Simulation summary

Formula  Symmetry  Case  Functional  Remark  Result
cuprite (cuprous oxide)  -  oxygen vacancy next to zinc substituting for copper, lowest-energy structure taken separately for each charge  HSE06 hybrid DFT  the supercell may bias an open shell's anisotropy; not checked against measurements  min. slope of formation energy vs. (001) biaxial tensile strain across orientational variants of the defect, charge 0 28 meV/%; maximum dE_f/dε over defect orientations for biaxial tensile strain in the (001) plane, charge state 0 30 meV/%; strain derivative of the defect formation energy for uniaxial stress along [110] (tensile strain positive), charge state 0, minimum over defect orientations 5 meV/%; strain derivative of the defect formation energy for uniaxial stress along [110] (tensile strain positive), charge state 0, maximum over defect orientations 15 meV/%
zinc-blende GaAs  F-43m  Be on Ga's site next to a vacancy of As, charge -1, spin 1/2, about Cs symmetry, nucleus: Ga with 4 As at 2.45 to 2.46 Å, 4.13 Å from the atom with the most spin, mean of 2 alike  HSE06 hybrid DFT  this charge is never the stable one  net unpaired spin inside the atomic Voronoi polyhedron 0.028 electrons; s contribution to the site's PAW-sphere spin magnetisation 0.010 electrons; p-orbital spin population in the atom's PAW sphere 0.012 electrons; Nd↑ − Nd↓ in the atom's PAW sphere 0.003 electrons
4H-silicon carbide  -  titanium substituting for silicon next to antisite silicon on the carbon sublattice, 4H polytype, charge +3, spin 1/2, on the quasi-cubic site of C and the quasi-cubic site of Si, about Cs symmetry, nucleus: Ti with 2 Si at 2.25 to 2.29 Å and 4 C at 2.33 to 2.63 Å, part of the defect and with the most spin  HSE06 hybrid DFT  the ground state is unsure  net unpaired spin inside the atomic Voronoi polyhedron 0.593 electrons; s contribution to the site's PAW-sphere spin magnetisation 0.005 electrons; p-orbital spin population in the atom's PAW sphere 0.017 electrons; Nd↑ − Nd↓ in the atom's PAW sphere 0.492 electrons
α-cristobalite SiO2(101) with 4.9 single silanols per nm²  -  In atom (in C6H18ClInSbSi2; bonded to Cl and Sb, and to 2 O of the surface) of the adsorbed product of the step O-InCl2* + Sb(SiMe3)3 → O-InCl(Sb(SiMe3)2)* + SiMe3Cl (earlier: InCl3 monomer binds at O-H and loses Cl as HCl), coverage 0.61 per nm²  r2SCAN ΔSCF on r2SCAN+rVV10 geometries  not checked against measurements; the product may have lower forms  In 3d5/2 CLS in the initial-state approximation, relative to In bonded to 3 Cl in an isolated InCl3 molecule -1.22 eV
OH-modified Si(111) with one Si–OH bond at every surface Si atom  -  band of the antisymmetric deformation of CH3 bonded to Si (6 modes per cell) at the reacting site after the step O-H* + SiMe3(NMe2) → O-SiMe3* + HNMe2, supercell cross-section 1.2 nm²  GGA-PBEsol  not checked against measurements; an idealized termination; the product may have lower forms; rough, from few k-points  IR intensity per cell summed over both in-plane directions 9.4 km/mol
monoclinic hafnium oxide  -  nitrogen substituting for oxygen next to nitrogen substituting for oxygen, at O sites with 3 Hf neighbors (average 2.08 Å) and 3 Hf neighbors (average 2.08 Å), spin moment 1 μB in the +1 charge state and 0 μB in the 0 charge state  DD-r2SCAN + one-dimensional multiphonon theory with HSE06 coupling  it has rearranged away from the named sites; one charge is never the lowest (negative U); other routes probably dominate; such values missed their lab check badly, and real capture can be far faster  σn(T = 300 K) for direct multiphonon capture of an electron at a defect of charge +1 1.6e-24 cm²
amorphous phase of In-Ga-Zn-O with 3:1:2 cation stoichiometry  -  O atom (neighbours Zn at 1.90 Å (which has 4 O), In at 2.05 Å (5 O), In at 2.08 Å (6 O)), sample 7, generated by quenching, no defect introduced, smeared by 1 eV, energy axis anchored to the peak position measured for ZnO  r2SCAN with a full core hole  not checked against measurements; a learned potential made the glass  O K-edge XAS peak cross-section (1st of 3 peaks) 0.80 Mb; σ_abs at O K-edge peak 2 of 3 0.77 Mb; oxygen K-edge X-ray absorption cross section at peak 3 of 3 0.41 Mb
pristine rutile TiO2(110)  -  reaction Ti(SCH3)3* + CH3SH(g) → Ti(SCH3)4* + H* (on O) at a top Ti atom (originally bonded to 5 O), 1.15 nm^2 surface supercell  r2SCAN+rVV10  not checked against measurements; a state may be metastable; sensitive to the slab's thickness  reaction energy of the ligand uptake step -0.51 eV
protolytic cleavage of a ligand from In(CH3)3 by (CH3)3CNH2 yielding In((CH3)3CNH)(CH3)2 and CH4 in the gas phase  -  -  ωB97M-V//ωB97X-D3(BJ)  this method missed its lab check on activation energies  ΔH‡(298 K) relative to separated reactants on the singlet surface 64.3 kJ/mol
the reaction cyclo[CH(O)CH2CH2CHCHCH2CH2CH]* → cod* + O* on Rh(100)  -  cod: 1,5-cyclooctadiene  optB88-vdW//rev-vdW-DF2  not checked against measurements  energy of reaction with all species adsorbed separately -0.40 eV
the reaction SiCl3OC(CH3)(CHC(CH3)(O))* → SiCl2OC(CH3)(CHC(CH3)(O))* + Cl* on Ni/Si-terminated NiSi(010) (axes b < a < c)  -  -  rev-vdW-DF2  not checked against measurements; a lower, chelated state may have been missed  energy of reaction with all species adsorbed separately -1.07 eV
hafnium nitride  Fm-3m, #225  chlorine trapped by the nitrogen vacancy, Cl with 6 Hf and 12 N neighbors  RPBE on rescaled r2SCAN geometries  not checked against measurements; the small cell strains the interstitial, raising its energy  Eb of interstitial Cl to the vacancy (no ZPE, Eb > 0 for attraction) 4.83 eV; energy released when the vacancy captures an interstitial Cl atom (positive if exothermic, with r²SCAN zero-point correction) 4.83 eV
MoO2F2* → MoO2F* + F* on Mo(110) already carrying 14.3 × 10¹⁴ Zn adatoms/cm²  -  cell cross-section 1.12 nm^2  harmonic transition-state theory on optB88-vdW//rev-vdW-DF2  the same calculation in rev-vdW-DF2 missed its lab check on clean surfaces' barriers; may be too fast, as any rise to the separated fragments isn't counted  log10(kf/s⁻¹) at 200 °C 7.9; log10(kf/s⁻¹) at 300 °C 8.9; log10(kf/s⁻¹) at 400 °C 9.6; log10 of the reactive sticking coefficient at 300 °C 0.0
bare C54-phase TiSi2(001)  -  Cl atom (bonded to Mo, and to Ti of the surface; one of 3 alike) of intact adsorbed MoOCl4, surface concentration Γ = 0.64 nm⁻²  PBEsol ΔSCF on r2SCAN+rVV10 geometries  its lab check passed, but had no case like this; the thin slab distorts; the surface is metastable, as it has a lower form; partly dissociated, with a bond stretched by over 18%; at best metastable, as a reacted form is lower  BE(Cl 2p3/2) relative to the Fermi edge with single-line experimental calibration 198.62 eV
F_O defect in melt-quenched amorphous InGaZnO4 (quench rate: 270 K/ps)  -  on O site, pre-defect bond distances to Ga/In/In = 1.80/2.16/2.17 Å  HSE06 hybrid DFT  a learned potential made the glass; not checked against measurements; one site in one model; one of its charges may have a lower form; includes a lasting rearrangement of the glass  (-/+) level's depth below the conduction band minimum -0.44 eV
the reaction Ir(MeCp)(cod)* → Ir(MeCp)* + cod* on Ir(111) precovered with 5.0 O per nm²  -  1.61 nm² cell, cod: 1,5-cyclooctadiene  RPBE//rev-vdW-DF2  the barrier may be too high, as the path starts above the reactants' lowest state; DFT didn't follow the whole path  apparent activation energy relative to the gas-phase reactant 3.24 eV
HCOOH* on dmbd-precovered Ru(10-15) (1.2 dmbd/nm²)  -  1.69 nm² cell, dmbd: 2,3-dimethylbutadiene  r2SCAN+rVV10//rev-vdW-DF2  the same calculation in rev-vdW-DF2 missed its lab check on clean surfaces; an adsorbed state may be short-lived; the clean surface's cell may differ in width  change in E_ads with respect to the pristine surface (positive = less strongly bound) 0.00 eV
gaseous Zn(OAc)  -  name: (acetato)zinc  binary-encounter-Bethe (BEB) theory on G0W0 levels//ωB97X-D3(BJ)  not checked against measurements  electron-impact total ionization cross section (TICS) at 70 eV 10.5 Å²; electron-impact total ionization cross section (TICS) at 100 eV 10.7 Å²; electron-impact total ionization cross section (TICS) at 200 eV 9.36 Å²; electron-impact total ionization cross section (TICS) at 500 eV 6.12 Å²; electron-impact total ionization cross section (TICS) at 1000 eV 3.92 Å²
the reaction H2* + O* → OH* + H* on Si-terminated Mo3Si(110) precovered with 14.8 O per nm²  -  1.35 nm² cell  rev-vdW-DF2  this method missed its lab check on clean surfaces' barriers; the layer has a lower arrangement that the search missed; the surface itself rearranges  transition-state energy relative to that on the clean surface, both referenced to the gas phase -0.31 eV
w-aluminum nitride  -  arsenic substituting for nitrogen, spin state with total moment 1 μB for defect charge +3 and 2 μB for defect charge +2  HISS  the spin is unsure; a lower electronic state was found; one vibration describes it poorly; such values missed their lab check  SHR in charge state +3, from the geometry of charge state +2 28; effective vibrational quantum ħΩ at charge +3 along the generalized coordinate Q between charge states +3 and +2 45 meV; SHR in charge state +2, from the geometry of charge state +3 58; effective vibrational quantum ħΩ at charge +2 along the generalized coordinate Q between charge states +3 and +2 48 meV; full width at half maximum of the emission band at 0 K for electron capture at charge +3 0.55 eV
zinc blende ZnSe  F-43m, #216  zinc vacancy next to aluminum substituting for zinc, lowest-energy structure taken separately for each charge  HSE06 hybrid DFT  not checked against measurements  Ω_rel for q = -1 with EF at the valence-band maximum -11.9 Å³; Ω_rel for q = -1 with EF at the conduction-band minimum -23.5 Å³; lowest (most negative or least positive) strain derivative of the formation energy among defect orientations, (001) biaxial tension, charge state -1, Fermi level at the valence band maximum 33 meV/%; max. slope of formation energy vs. (001) biaxial tensile strain across orientational variants of the defect, q = -1, EF = VBM 42 meV/%; rate of change of the formation energy with uniaxial-stress tensile strain along [110], q = -1, Fermi energy at the valence band edge, lowest value over orientations 13 meV/%; formation energy change per unit tensile strain under [110] uniaxial stress, highest value over orientations, q = -1, EF at the valence band maximum 21 meV/%
magnesium oxide  Fm-3m, #225  oxygen vacancy next to scandium substituting for magnesium, charge 0, spin 1/2, about C2v symmetry, nucleus: Mg with 5 O at 2.07 to 2.14 Å, 2.93 Å from the atom with the most spin, mean of 2 alike  HSE06 hybrid DFT  the isotropic part lacks core polarization  isotropic hyperfine constant a(²⁵Mg) -20.6 MHz; axial component b of the ²⁵Mg hyperfine tensor (A∥ = A_iso + 2b) -1.46 MHz
conversion of aqueous [Au(CH3N5)(OH)(H2O)2]²⁺ to [Au(CH3N5)2(OH)2]⁺ by uptake of CH2N5⁻ and loss of H2O  -  ligand, in any protonation state: 5-aminotetrazolate  ωB97M-V/SMD//B3LYP-D4 with 12 explicit outer waters plus a DLPNO-CCSD(T) correction found without them  the same calculation in ωB97M-V/SMD missed its lab check; the method's mean absolute error on like measurements is 2.3 log units  log10 of the complex formation constant at 25 °C 12.4
monoclinic zirconia  -  osmium substituting for zirconium, charge 0, spin 1, about C1 symmetry, nucleus: Zr with 7 O at 2.06 to 2.33 Å, 3.36 Å from the atom with the most spin  PBEsol on HSE06 geometries  -  net unpaired spin inside the atomic Voronoi polyhedron 0.003 electrons
monoclinic (P21/c) ZrO2 with Nd on 6.25% of the cation sites and compensating vacancies on 1.56% of the O sites  -  clamped to the polar phase's (001) plane at -2% biaxial strain, in its own lowest orientation, one quasi-random Zr30Nd2O63 cell  DFT-LDA  not checked against measurements  smallest pseudocubic lattice constant 4.938 Å; intermediate edge length of the pseudocubic cell 5.129 Å; longest edge of the pseudocubic cell 5.326 Å
zircon (ZrSiO4)  -  oxygen vacancy next to phosphorus substituting for silicon, lowest-energy structure taken separately for each charge  DD-r2SCAN  not checked against measurements  relaxation volume ΔV_rel of the 0 charge state -0.8 Å³
amorphous Ga2O3 (a-Ga2O3)  -  O atom (bonded to 3 Ga; 2.65 Å from the defect) at an O vacancy holding two H (charge 0; as two H on metals; the missing O was bonded to 3 Ga; nearest metals Ga at 1.9 Å, Ga at 2.2 Å, Ga at 2.6 Å, Ga at 2.7 Å and Ga at 2.9 Å)  LAK on r2SCAN geometries  such values missed their lab check; a learned potential made the glass  ¹⁷O NMR quadrupolar coupling parameter C_Q 4.20 MHz
bare Ta(110)  -  ordered monolayer of the carboxylic acid C13H23F3O2 (R-COOH → RCOO* + ½ H2, R = 12,12,12-trifluorododecyl), 3.72 molecules per nm², 2 per cell  BEEF-vdW on rev-vdW-DF2 geometries  not checked against measurements  bare-substrate work function 5.01 eV
diamond-cubic germanium  -  substitutional nitrogen atom next to a substitutional carbon atom, spin state with total moment 1 μB for defect charge 0 and 0 μB for defect charge -1  DD-r2SCAN  such values missed their lab check  full width at half maximum of the emission band at 0 K for electron capture at charge 0 0.11 eV; photoluminescence linewidth at 0 K for recombination of a valence-band hole with the defect in charge state -1 0.11 eV
In2O3(111) (bixbyite, hydroxylated, bridging OH: 3.4 nm⁻²)  -  O atom (in C9H21O3Ti; bonded to C and Ti) of the adsorbed product of the step O-H* + Ti(OiPr)4 → O-Ti(OiPr)3* + iPrOH, surface concentration Γ = 0.56 nm⁻²  r2SCAN+rVV10  the product may have lower forms  d_O-C 1.42 Å; d_O-Ti 1.80 Å; height h above the top non-H atom of the adsorbate-free slab 3.1 Å
Ti substituting for Co at the Σ9 (221)[1-10] symmetric tilt grain boundary in fluorite CoSi2  -  0.79 solute atoms per nm²  PBEsol + Landauer transport  the same calculation in r2SCAN missed its lab check on pure metals' clean boundaries; may not be converged  excess specific resistance relative to the clean boundary 0.33 fΩ m²; specific resistance 2.23 fΩ m²; mean reflection coefficient for electrons 64.6 %; Landauer conductance divided by cross-sectional area 0.2903 ×10¹⁵ S/m²
aqueous-phase Si-H cleavage reaction between HF and the SiH(SiH3)2-H cluster representing silicon  -  no added explicit water, 1 mol L⁻¹ etchant, direct reaction path bypassing any adduct  r2SCAN-D4/SMD//B3LYP-D4  this method missed its lab check  overall free-energy barrier ΔG‡ (25 °C, largest climb from the reactants or any earlier minimum) 157.4 kJ/mol; log10 of the Eyring rate constant per bond (s⁻¹) at 25 °C and 1 M etchant -14.8